Computed values

With r2SCAN+rVV10, we obtain for the cubic SiGe(110)/tetragonal HgCdTe₂(100) [zincblende (110)] interface a dipole potential step across the interface of 0.45 eV.
Calculations on a magnesium atom occupying a gallium lattice site in monoclinic GaAlO₃ with DD-RSH-CAM (remark: further charges may be stable) yield a (0/1+) defect level above the top of the valence band of 1.77 eV and a (0/1+) defect level below the bottom of the conduction band of 5.24 eV.
Calculations on a niobium atom occupying a tungsten lattice site in YCuW₂O₈ (P1̄) (in the growth that favours it most) with r2SCAN with HSE06 band edges (remark: further charges may be stable) yield a formation energy E_f of the defect with charge 0 for a Fermi level at the top of the valence band of 0.39 eV and a formation energy E_f of the defect with charge -1 for a Fermi level at the top of the valence band of 1.10 eV.
With r²SCAN, we obtain for MgNi₂IrB (P4/mmm) an electric field gradient Vzz at Ir of -26.9 ×10²¹ V/m², an iridium electric field gradient (EFG) asymmetry parameter of 0.00, a modulus of the iridium nuclear quadrupole coupling e²Qq/h of 532 MHz and a frequency of the uppermost Ir NQR line of 266 MHz.